Relaxed structures from a DFT study of Al on Ti's site in TiO2 (P42/mnm)

They can include metastable forms and reference structures, such as a clean host or a free molecule. Learned potentials proposed many of the starting structures, and made any amorphous part.

A periodic cell (AlO96Ti47, net moment 1 μB), relaxed in HSE06:
144
Lattice="0 9.1924 8.8595 9.1924 0 -8.8595 0 9.1924 -8.8595" pbc="T T T"
O 7.801 7.827 -14.778
O 8.301 5.497 -13.287
Ti 6.896 6.954 -13.263
O 5.493 8.305 -13.294
O 8.318 10.076 -13.297
Ti 6.987 11.416 -13.335
Ti 9.12 4.586 -11.825
O 7.79 7.795 -11.818
Ti 4.559 9.236 -11.825
O 6.007 10.595 -11.815
O 7.793 12.38 -11.814
Ti 9.134 13.812 -11.822
Ti 6.87 11.483 -10.359
O 8.298 5.494 -10.336
Ti 6.857 6.866 -10.321
O 5.489 8.3 -10.334
O 3.694 10.079 -10.335
O 8.296 10.083 -10.331
O 5.492 12.888 -10.332
O 8.303 14.685 -10.337
O 7.787 3.189 -8.852
O 5.994 6.011 -8.863
O 3.192 7.787 -8.862
O 7.788 7.79 -8.856
Ti 4.585 9.129 -8.877
O 6.001 10.602 -8.862
O 7.788 12.386 -8.861
Ti 9.182 13.732 -8.873
Ti 9.162 9.186 -8.805
O 7.813 17.021 -8.838
O 8.303 0.896 -7.457
Ti 6.794 2.454 -7.411
O 5.471 3.73 -7.381
O 3.693 5.5 -7.377
O 8.295 5.495 -7.38
Ti 2.208 6.914 -7.408
Ti 6.941 6.898 -7.366
O 0.886 8.3 -7.411
O 5.487 8.302 -7.382
O 3.695 10.08 -7.381
O 8.297 10.085 -7.383
Ti 6.835 11.488 -7.403
O 5.486 12.896 -7.384
O 8.306 14.689 -7.379
Ti 6.98 16.123 -7.427
Ti 2.32 11.448 -7.348
O 6.019 1.401 -5.92
O 3.19 3.201 -5.903
O 7.795 3.179 -5.922
Ti 4.61 4.673 -5.903
O 1.406 6.009 -5.9
O 5.993 6.006 -5.906
O 3.19 7.793 -5.902
O 7.779 7.784 -5.903
Ti 4.54 9.121 -5.919
O 1.366 10.584 -5.933
O 6.007 10.603 -5.904
O 3.174 12.362 -5.908
O 7.79 12.387 -5.903
Ti 9.145 13.742 -5.917
Ti 4.685 13.879 -5.911
O 6.011 15.197 -5.902
Ti 0.128 9.099 -5.828
O 3.705 14.688 -4.451
O 3.71 0.904 -4.429
Ti 2.322 2.371 -4.383
O 0.895 3.709 -4.426
O 5.49 3.715 -4.431
O 3.707 5.489 -4.423
O 8.293 5.489 -4.429
Ti 2.309 6.797 -4.425
Ti 6.906 6.948 -4.424
O 0.915 8.284 -4.41
O 5.487 8.299 -4.426
O 3.697 10.084 -4.426
O 8.303 10.087 -4.422
Ti 6.85 11.454 -4.447
Ti 2.321 11.573 -4.416
O 0.892 12.9 -4.434
O 5.496 12.89 -4.434
Ti 2.377 16.02 -4.429
Ti 4.67 4.524 -2.965
O 7.793 7.794 -2.96
Ti 4.558 9.226 -2.971
O 6.009 10.593 -2.952
O 3.188 12.387 -2.968
O 1.405 15.198 -2.962
O 6.007 15.203 -2.964
O 3.191 16.983 -2.959
O 3.193 3.195 -2.949
O 1.418 6 -2.947
O 6.002 6.005 -2.937
O 3.2 7.783 -2.944
Ti 0.015 9.194 -2.865
O 1.4 10.596 -2.946
O 7.796 12.382 -2.945
Ti 4.658 13.711 -2.906
O 0.886 3.699 -1.468
O 3.705 5.488 -1.461
Ti 2.342 6.883 -1.5
Ti 6.839 6.877 -1.455
O 0.892 8.301 -1.471
O 5.493 8.309 -1.469
O 3.703 10.092 -1.475
O 8.316 10.068 -1.45
Ti 7.026 11.377 -1.467
Ti 2.239 11.452 -1.45
O 0.89 12.894 -1.475
O 5.47 12.914 -1.474
O 3.698 14.683 -1.492
Ti 2.228 16.129 -1.501
O 0.895 17.486 -1.465
Ti 2.203 2.232 -1.438
O 1.362 1.377 0.007
O 3.178 3.182 0.001
Ti 0.062 4.623 -0.01
Ti 4.497 4.573 0.008
O 1.405 6.004 0.007
O 6.023 6.023 0.001
O 3.192 7.796 0.006
Ti 4.629 9.2 -0.012
O 1.402 10.599 0
O 6.007 10.599 0.012
O 3.182 12.392 0.004
Ti 4.505 13.857 -0.04
O 1.407 15.195 -0.004
Al 0.038 18.338 -0.038
O 0.891 3.713 1.476
O 3.709 5.492 1.474
Ti 2.3 6.954 1.471
O 0.896 8.305 1.478
O 5.488 8.309 1.479
O 3.708 10.1 1.481
Ti 2.35 11.512 1.499
O 0.891 12.899 1.479
Ti 0.047 4.62 2.937
O 1.403 6.005 2.95
O 3.193 7.794 2.947
Ti 4.623 9.2 2.935
Ti 0.057 9.276 2.991
O 1.403 10.603 2.95
O 0.89 8.315 4.432
Ti 0.015 9.128 5.888
O 1.404 10.6 5.909

A periodic cell (AlO96Ti47, charge +1, net moment 2 μB), relaxed in HSE06:
144
Lattice="0 9.1924 8.8595 9.1924 0 -8.8595 0 9.1924 -8.8595" pbc="T T T"
O 7.839 7.838 -14.829
Ti 9.191 9.19 -14.576
O 8.303 5.498 -13.291
O 5.499 8.301 -13.294
O 8.294 10.086 -13.261
Ti 9.131 4.583 -11.815
O 7.793 7.794 -11.804
Ti 4.536 9.188 -11.823
O 6.005 10.605 -11.813
O 7.785 12.388 -11.807
Ti 9.135 13.812 -11.828
Ti 9.183 9.181 -11.685
Ti 6.907 11.528 -10.354
O 8.301 5.491 -10.338
Ti 6.929 6.947 -10.294
O 5.495 8.298 -10.334
O 3.701 10.08 -10.338
O 8.301 10.09 -10.317
O 5.494 12.904 -10.33
O 8.313 14.697 -10.337
O 7.788 3.185 -8.856
O 6.005 6.001 -8.859
O 3.188 7.786 -8.856
O 7.793 7.79 -8.859
Ti 4.663 9.211 -8.865
O 6.002 10.599 -8.858
O 7.786 12.386 -8.858
O 7.843 17.03 -8.853
Ti 9.191 9.19 -8.781
O 1.352 10.541 -8.814
Ti 4.662 13.853 -8.826
O 8.301 0.892 -7.457
O 0.895 8.299 -7.458
Ti 6.801 2.438 -7.407
O 5.48 3.715 -7.38
O 3.716 5.478 -7.38
O 8.293 5.485 -7.38
Ti 2.436 6.796 -7.407
Ti 6.85 6.814 -7.359
O 5.484 8.294 -7.381
O 3.703 10.081 -7.382
O 8.299 10.085 -7.378
Ti 2.234 11.416 -7.443
Ti 6.91 11.508 -7.39
O 5.487 12.899 -7.385
O 8.305 14.682 -7.384
Ti 6.912 16.076 -7.337
O 6.02 1.398 -5.917
O 3.199 3.197 -5.907
O 7.795 3.176 -5.92
Ti 9.167 4.568 -5.918
O 1.4 6.018 -5.916
O 5.993 5.993 -5.904
O 3.175 7.795 -5.92
O 7.785 7.785 -5.903
Ti 9.133 9.132 -5.865
Ti 4.547 9.178 -5.927
O 1.359 10.552 -5.948
O 6 10.601 -5.908
O 3.182 12.373 -5.898
O 7.788 12.386 -5.912
Ti 4.503 13.693 -5.903
Ti 9.156 13.762 -5.926
O 6.033 15.222 -5.909
Ti 4.564 4.562 -5.848
O 3.712 0.893 -4.432
Ti 6.832 2.252 -4.443
O 0.899 3.706 -4.432
O 5.486 3.7 -4.429
O 3.7 5.484 -4.429
O 8.297 5.48 -4.429
Ti 2.25 6.827 -4.442
Ti 6.846 6.936 -4.393
O 0.894 8.293 -4.401
O 5.484 8.292 -4.43
O 3.689 10.077 -4.432
O 8.301 10.079 -4.43
Ti 2.265 11.513 -4.391
Ti 6.811 11.468 -4.436
O 0.887 12.88 -4.436
O 5.486 12.891 -4.44
O 3.7 14.678 -4.442
Ti 2.282 16.004 -4.435
Ti 6.841 16.058 -4.399
O 1.414 6.004 -2.953
O 7.787 7.79 -2.957
Ti 4.544 9.202 -2.957
O 6.004 10.598 -2.959
O 3.18 12.377 -2.975
O 7.792 12.384 -2.956
O 1.406 15.195 -2.959
O 6.002 15.196 -2.977
O 3.191 16.983 -2.956
O 3.189 3.189 -2.938
Ti 4.653 4.651 -2.908
O 6 6.002 -2.948
O 3.196 7.785 -2.948
O 1.401 10.595 -2.948
Ti 4.611 13.8 -2.934
Ti 2.362 2.358 -1.485
O 0.89 3.701 -1.475
O 3.713 5.492 -1.47
Ti 2.334 6.903 -1.493
O 0.899 8.299 -1.458
O 5.506 8.312 -1.471
O 3.705 10.086 -1.478
O 8.31 10.083 -1.478
Ti 7.003 11.412 -1.478
Ti 2.287 11.504 -1.46
O 0.898 12.893 -1.472
O 5.481 12.905 -1.49
O 3.715 14.672 -1.489
Ti 2.227 16.195 -1.478
O 0.893 17.501 -1.479
Ti 6.99 6.984 -1.431
Ti 4.574 13.765 -0.09
O 3.17 3.167 -0.003
Ti 0.061 4.622 -0.013
O 1.409 6 0.002
O 6.02 6.016 -0.005
O 3.196 7.784 0.002
Ti 4.649 9.193 -0.012
O 1.408 10.595 0.003
O 6.01 10.599 0.005
O 3.198 12.385 -0.005
Ti 0.057 13.786 -0.003
O 1.409 15.199 0.004
O 0.891 3.702 1.475
O 3.709 5.485 1.474
Ti 2.32 6.913 1.471
O 0.895 8.297 1.482
O 5.494 8.302 1.472
O 3.706 10.09 1.479
Ti 2.306 11.429 1.495
O 0.897 12.9 1.477
O 3.195 7.786 2.947
O 1.409 5.999 2.952
Ti 4.577 9.158 2.952
O 1.414 10.605 2.954
O 0.888 8.3 4.43
Ti 2.255 11.514 4.424
Ti 0.056 9.244 5.876
O 1.403 10.596 5.895
Al 0.005 9.194 8.771

A periodic cell (AlO96Ti47, net moment 1 μB), relaxed in HSE06:
144
Lattice="0 9.1924 8.8595 9.1924 0 -8.8595 0 9.1924 -8.8595" pbc="T T T"
O 7.826 7.801 -14.79
Ti 9.065 9.279 -14.684
O 8.302 5.488 -13.292
O 5.489 8.296 -13.286
O 8.276 10.098 -13.269
O 7.793 7.789 -11.806
Ti 4.563 9.109 -11.827
O 5.997 10.607 -11.805
O 7.781 12.39 -11.802
Ti 9.183 9.196 -11.722
Ti 6.87 11.519 -10.359
O 8.305 5.492 -10.334
Ti 6.949 6.936 -10.31
O 5.492 8.295 -10.334
O 3.703 10.079 -10.329
O 8.301 10.086 -10.33
O 5.49 12.899 -10.32
O 8.309 14.689 -10.326
O 7.784 3.188 -8.861
O 6.012 5.993 -8.855
O 3.187 7.785 -8.851
O 7.792 7.787 -8.859
Ti 4.618 9.231 -8.874
O 6.003 10.593 -8.853
O 3.173 12.363 -8.858
O 7.791 12.384 -8.852
Ti 4.693 13.806 -8.852
Ti 9.177 13.818 -8.872
O 6.014 15.205 -8.857
O 7.83 17.01 -8.852
O 1.38 10.555 -8.836
O 0.893 8.3 -7.456
O 8.303 0.89 -7.411
Ti 6.956 2.242 -7.408
O 5.496 3.691 -7.376
O 3.726 5.467 -7.381
O 8.298 5.483 -7.38
Ti 2.445 6.785 -7.411
Ti 6.851 6.852 -7.359
O 5.489 8.289 -7.379
O 3.709 10.079 -7.381
O 8.301 10.085 -7.381
Ti 2.223 11.434 -7.429
Ti 6.946 11.482 -7.391
O 5.487 12.897 -7.384
O 8.305 14.677 -7.383
Ti 6.864 16.129 -7.348
O 6.002 1.4 -5.899
O 3.199 3.187 -5.904
O 7.789 3.183 -5.902
Ti 4.583 4.517 -5.903
Ti 9.153 4.534 -5.922
O 1.397 6.015 -5.92
O 6.005 5.991 -5.903
O 3.176 7.791 -5.921
O 7.79 7.783 -5.907
Ti 9.14 9.11 -5.865
Ti 4.629 9.215 -5.929
O 1.392 10.557 -5.92
O 6.002 10.592 -5.91
O 3.183 12.379 -5.899
O 7.79 12.381 -5.912
Ti 4.509 13.7 -5.909
Ti 9.188 13.813 -5.921
O 6.017 15.217 -5.908
Ti 2.226 6.983 -4.476
O 5.492 12.894 -4.451
Ti 6.783 2.292 -4.434
O 0.902 3.707 -4.43
O 5.481 3.698 -4.422
O 3.706 5.483 -4.431
O 8.294 5.48 -4.425
Ti 6.885 6.827 -4.384
O 0.879 8.313 -4.437
O 5.486 8.292 -4.429
O 3.701 10.081 -4.434
O 8.306 10.075 -4.427
Ti 2.315 11.421 -4.408
Ti 6.83 11.571 -4.433
O 0.885 12.883 -4.428
O 3.691 14.681 -4.432
Ti 6.863 16.019 -4.413
Ti 0.078 4.616 -2.963
Ti 4.537 4.684 -2.965
O 1.401 6.007 -2.956
O 3.186 7.791 -2.956
O 7.788 7.787 -2.95
Ti 4.668 9.183 -2.963
Ti 9.179 9.268 -2.967
O 1.403 10.592 -2.955
O 6.002 10.595 -2.961
O 3.187 12.373 -2.964
O 7.788 12.38 -2.961
Ti 0.003 13.729 -2.973
O 6.004 15.192 -2.966
O 3.19 3.189 -2.938
O 6.001 5.998 -2.949
Ti 4.532 13.868 -2.905
O 1.398 15.198 -2.949
O 3.184 16.985 -2.944
Ti 2.356 2.327 -1.46
O 0.892 3.702 -1.476
O 3.703 5.499 -1.473
Ti 2.353 6.933 -1.496
O 0.898 8.303 -1.47
O 5.5 8.309 -1.475
O 3.706 10.086 -1.475
O 8.3 10.095 -1.465
Ti 2.33 11.521 -1.463
Ti 6.991 11.484 -1.498
O 0.897 12.894 -1.475
O 5.496 12.895 -1.491
O 3.722 14.662 -1.472
Ti 2.173 16.209 -1.466
Ti 6.989 6.967 -1.434
O 0.875 17.509 -1.449
Ti 0.023 4.651 -0.015
O 1.404 5.998 0.002
O 3.191 7.783 -0.001
Al 9.154 9.239 -0.037
Ti 4.605 9.261 -0.015
O 1.405 10.596 0.003
O 5.999 10.597 0
O 3.2 12.375 -0.003
Ti 4.681 13.715 -0.038
O 1.403 15.198 0.013
Ti 0.024 9.191 0.057
O 0.885 3.692 1.481
O 3.703 5.486 1.476
Ti 2.333 6.867 1.463
O 0.893 8.297 1.478
O 5.493 8.303 1.48
O 3.702 10.08 1.479
Ti 2.24 11.488 1.491
O 0.901 12.894 1.481
Ti 4.546 9.165 2.943
O 1.405 5.999 2.956
O 3.189 7.785 2.954
O 1.412 10.601 2.957
Ti 2.24 6.834 4.418
O 0.885 8.294 4.439
O 3.701 10.081 4.434
Ti 2.282 11.455 4.435
O 1.401 10.593 5.901

A periodic cell (AlO96Ti47, charge -1), relaxed in HSE06:
144
Lattice="0 9.1924 8.8595 9.1924 0 -8.8595 0 9.1924 -8.8595" pbc="T T T"
O 7.791 7.792 -14.765
Ti 9.156 9.26 -14.774
Ti 6.932 6.936 -13.284
O 8.309 10.085 -13.302
Ti 9.158 4.594 -11.814
O 7.787 7.785 -11.819
Ti 4.552 9.197 -11.82
O 6.007 10.593 -11.814
O 7.792 12.38 -11.813
Ti 9.151 13.812 -11.816
Ti 6.923 11.409 -10.35
O 8.301 5.487 -10.34
Ti 6.854 6.869 -10.335
O 5.489 8.294 -10.336
O 3.701 10.077 -10.339
O 8.293 10.081 -10.33
O 5.484 12.898 -10.338
O 8.303 14.68 -10.341
O 7.789 3.187 -8.862
O 6.011 6.007 -8.862
O 3.191 7.788 -8.862
O 7.792 7.786 -8.862
Ti 4.573 9.129 -8.864
Ti 9.15 9.131 -8.861
O 1.391 10.578 -8.862
O 6.001 10.596 -8.86
O 7.791 12.384 -8.86
Ti 4.552 13.728 -8.859
Ti 9.156 13.73 -8.859
O 8.307 0.892 -7.413
Ti 6.986 2.31 -7.4
O 5.49 3.704 -7.381
O 3.709 5.475 -7.38
O 8.302 5.49 -7.386
Ti 6.901 6.837 -7.376
Ti 2.163 6.973 -7.385
O 0.879 8.303 -7.424
O 5.485 8.295 -7.384
O 3.699 10.077 -7.386
O 8.292 10.08 -7.385
Ti 2.285 11.427 -7.386
Ti 6.852 11.459 -7.388
O 5.487 12.892 -7.387
O 8.304 14.681 -7.384
Ti 6.936 16.093 -7.418
Ti 4.581 4.628 -5.976
O 6.004 1.4 -5.903
O 3.192 3.187 -5.904
O 7.792 3.188 -5.909
O 1.399 6.009 -5.906
O 6.005 6.001 -5.906
O 3.186 7.795 -5.91
O 7.787 7.783 -5.905
Ti 4.56 9.127 -5.913
Ti 9.171 9.254 -5.871
O 1.405 10.594 -5.915
O 6.003 10.598 -5.909
O 3.186 12.376 -5.91
O 7.79 12.385 -5.91
Ti 9.155 13.726 -5.91
Ti 4.631 13.874 -5.923
O 6.003 15.192 -5.911
O 3.71 0.896 -4.427
Ti 2.356 2.37 -4.404
Ti 6.863 2.351 -4.434
O 0.896 3.706 -4.433
O 5.502 3.698 -4.421
O 3.698 5.491 -4.432
O 8.3 5.487 -4.428
Ti 2.304 6.808 -4.435
Ti 6.915 6.94 -4.428
O 0.891 8.304 -4.437
O 5.487 8.295 -4.433
O 3.708 10.087 -4.429
O 8.307 10.079 -4.426
Ti 6.81 11.511 -4.426
Ti 2.358 11.563 -4.449
O 0.899 12.901 -4.435
O 5.493 12.889 -4.434
O 3.699 14.692 -4.443
O 8.297 14.677 -4.429
Ti 2.353 16.055 -4.424
O 5.49 17.491 -4.434
O 3.188 3.188 -2.956
O 1.407 6 -2.955
O 6.001 6.001 -2.954
O 3.195 7.788 -2.951
O 7.791 7.791 -2.958
Ti 0.067 9.164 -2.996
Ti 4.556 9.201 -2.956
O 6.009 10.591 -2.956
O 3.189 12.383 -2.96
O 7.797 12.376 -2.955
O 1.402 15.196 -2.956
O 6.003 15.196 -2.957
O 3.191 16.984 -2.957
Ti 4.67 4.614 -2.939
O 1.403 10.594 -2.947
Ti 4.622 13.777 -2.88
Ti 2.243 2.249 -1.464
O 0.89 3.7 -1.476
O 3.705 5.491 -1.476
Ti 2.338 6.893 -1.479
O 0.895 8.295 -1.478
O 5.493 8.305 -1.477
O 3.704 10.084 -1.48
Ti 7.012 11.395 -1.481
Ti 2.236 11.471 -1.482
O 0.891 12.89 -1.476
O 5.481 12.903 -1.484
O 3.702 14.674 -1.483
Ti 2.216 16.105 -1.463
O 0.886 17.491 -1.45
Ti 6.888 6.924 -1.439
O 8.31 10.076 -1.44
O 3.186 3.183 -0.002
Ti 0.063 4.635 -0.006
O 1.406 5.996 -0.005
O 6.02 6.016 -0.002
O 3.192 7.786 -0.003
O 7.801 7.802 -0.002
Ti 4.644 9.242 -0.005
Al 9.188 9.187 -0.002
O 1.404 10.596 -0.002
O 6.001 10.595 -0.002
O 3.188 12.377 -0.002
Ti 4.538 13.728 -0.001
O 1.404 15.194 -0.004
O 0.893 3.704 1.475
O 3.712 5.489 1.474
Ti 2.307 6.98 1.483
O 0.898 8.297 1.467
O 5.495 8.308 1.477
O 3.704 10.086 1.474
Ti 2.282 11.433 1.488
O 0.889 12.891 1.476
Ti 4.667 9.221 2.95
O 1.402 10.594 2.942
Ti 0.065 4.616 2.953
O 1.402 6.003 2.951
O 3.188 7.789 2.95
O 0.893 8.307 4.439
Ti 0.05 9.154 5.901
O 1.404 10.594 5.91
